Calculated properties

Q: What does HSE06 on r2SCAN geometries give for an H atom (of a hydroxyl; nearest O at 0.986 and 1.78 Å; its O has Zn at 2.04 Å (which has 4 O), In at 2.29 Å (6 O), In at 2.45 Å (6 O)) at interstitial H (charge -1; as a hydroxyl; nearest metals Zn at 2.4 Å, Ga at 2.7 Å, In at 2.8 Å, In at 2.9 Å and Zn at 3.3 Å) in InGaZnO$_{4}$ in the amorphous phase (remark: such values missed their lab check, which had only other elements; a learned potential made the glass; metals trap two of the electrons, and in HSE06 such forms are almost never as stable as charge +1; includes a lasting rearrangement of the glass)?
A: The C_Q(²H) is 0.231 MHz and the η (EFG) is 0.03.